Calculated properties

hexagonal LiBaPt (P63/mmc)
functional: DFT-PBE
average volume per atom: 25.8 Å3/atom

Zr3Mo7S18 (Cm)
functional: DFT-r2SCAN
net magnetic moment μ: 0.00 μB/atom

monoclinic Ca2LaSbO6 (P21/c)
functional: DFT-r2SCAN
average volume per atom: 14.0 Å3/atom

trigonal UAl2Si2 (P-3m1)
functional: DFT-r2SCAN
calculated electronic band gap: 0.00 eV
experimental value: UAl2Si2 (phase not stated): band gap 0 eV (a metal, no gap)

CdTe, doped with 10^18 cm⁻³ As, grown at 420 °C with anion share 0.2
functional: r2SCAN
base-10 logarithm of the hole concentration per cm³: 17.85
acceptor ionization energy: 0.0518 eV
common logarithm of the solubility per cubic centimeter: 18.84
supersaturation of the dopant: -0.229 eV

tetragonal V7Pt (I4/mmm)
functional: DFT-PBE
calculated density: 8.45 g/cc
E_compound − E_competing phases: 4 meV/atom
cohesive energy: 5.64 eV/atom
DOS(EF): 0.69 per eV per atom

hexagonal CaRu6SiP3 (P-6m2), (10-11) face
functional: PET-MAD
transition-state energy ETS for dissociative adsorption of N2 (ML force field for both relaxation and energies): 0.00 eV
E_ads(N2, molecular) (MLIP energies and geometries): -1.25 eV
MLIP energy of adjacent coadsorbed N2 fragments (MLIP-relaxed structures): -1.01 eV

tetragonal PdPt4SnP (P4/mmm)
functional: DFT-r2SCAN
enthalpy of formation: -0.46 eV/atom

tetragonal NaNbN2 (I-42d), ion: Na, by: vacancy, directions: 3
functional: r2SCAN (on a learned potential's structures, which DFT didn't relax again where its forces were small, with any size correction from that potential's own relaxations)
sodium vacancy migration energy for three-dimensional diffusion: 0.27 eV

cubic TiFeRuSi (F-43m)
functional: DFT-r2SCAN
net magnetic moment μ: 0.00 μB/atom

orthorhombic VCr2B4 (Immm)
functional: DFT-r2SCAN
net magnetic moment μ: 0.00 μB/atom

AcPdCu4 (Cmmm)
functional: DFT-r2SCAN
enthalpy of formation: -0.30 eV/atom